[DFT-r2SCAN] rhombohedral zirconium tantalum boride (ZrTaB4) (#166): net magnetic moment = 0.00 μB per atom
[a photodiode's simulation (drift-diffusion, with HSE06's gap and AMSET on r2SCAN's bands)] thortveitite-type In2O7Si2, wavelength: 248, thickness: 2000, diameter: 80, bias: 5, gap: HSE06, bands: semilocal: photodiode bandwidth = 0.57 GHz, quantum efficiency at 248 nm = 90 %, bandwidth-efficiency product = 0.51 GHz, saturation current density = 133.2 A/cm²
[r2SCAN+rVV10] orthorhombic Br5Ge2Li (071) surface (#44): surface energy = 0.15 J/m²
[DFT-PBEsol] orthorhombic molybdenum ruthenium boride (MoRuB4) (#59): phonon-limited resistivity at 300 K along the best direction = 5.11 μΩ cm, ratio of the highest to the lowest resistivity by direction = 6.86, phonon-limited resistivity at 77 K by Ziman's formula = 0.62 μΩ cm, rise of the phonon-limited resistivity with temperature at 300 K = 0.477 % per K, Drude lifetime of the electrons at 300 K = 23.9 fs, plasma energy in PBEsol = 4.47 eV